Calculated properties

GGA-PBEsol predicts that In2AlP2As (space group Cm) has a computed band gap of 0.87 eV.